We ran r2SCAN+rVV10 on the band of the torsion of OH bonded to Si (one mode per cell) at the reacting site after the step O-HfBr3* + NH3 → O-HfBr2(NH2)* + HBr (earlier: HfBr4 binds at O-H and loses Br as HBr) on low-cristobalite SiO2(101) (single-silanol coverage: 4.9 nm⁻²) (1.6 nm² cell) (remark: such values missed their lab check in r2SCAN+rVV10; the product may have lower forms) and found that its harmonic frequency is 875 cm-1 and its vibrational wavenumber in the harmonic approximation with hydrogen exchanged for deuterium is 638 cm-1.

When Ta at the Hf position in ferroelectric orthorhombic hafnium(IV) oxide (charge -1, spin 1, about C1 symmetry, nucleus: Ta with 7 O at 2.12 to 2.31 Å, part of the defect and with the most spin) is calculated with HSE06 (remark: transition-metal guests' couplings missed their lab check; much of the isotropic part may be the PAW potential's error; the PAW potential made test molecules' isotropic parts too large; the electron may be partly the host's own; the orbital term is left out, and may be large; the isotropic part lacks core polarization; in a test radical the isotropic part was over 25% off the all-electron value), the ¹⁸¹Ta hyperfine matrix eigenvalue with the smallest absolute value is -429 MHz, the principal ¹⁸¹Ta HFCC (second largest in magnitude) is -472 MHz and the tantalum-181 principal hyperfine parameter of greatest magnitude is -483 MHz.